DFT results

Compound  Space group  Functional  E_f [eV atom⁻¹]
Mg₄Rh₇As₆  Im3̄m, no. 229  DFT-r2SCAN  -0.7
Ba2Mg3H10  C2/m  DFT-r2SCAN  -0.5
Ag₂NiCl₄  Imma, no. 74  DFT-HSE06  -0.9
BaBeF4  Pnma  r2SCAN+rVV10  -4.0
Mn₃Se₂S₄  Pbca, no. 61  DFT-r2SCAN  -0.7
CrNi₄  I4/m, no. 87  revTPSS  0.0
Ba₄SnS₅  R3̄m, no. 166  r2SCAN+rVV10  -2.0
Sm₂Co₃Ga₉  Cmcm, no. 63  DFT-r2SCAN  -0.5